{"formula": "TiP2O7", "sg": "P-1", "case": "(001) slab", "xc": "band alignment in G0W0 (on r2SCAN's bands)", "remark": "about 1.9 eV less on a face of like energy", "ionisation energy by G0W0 [eV]": 11.35, "electron affinity by G0W0 at the most stable face [eV]": 5.65}
{"formula": "SnSiO2F4", "sg": "P-1", "case": "(001) slab", "xc": "band alignment in G0W0 (on r2SCAN's bands)", "ionisation energy by G0W0 [eV]": 12.49, "electron affinity by G0W0 at the most stable face [eV]": 5.49}